Computed values

Q: What does LAK give for As1 Fe1 O6 Pb2 (Fm-3m, no. 225) (remark: not the ground state)?
A: The maximum local spin moment is 4.129 Bohr magnetons.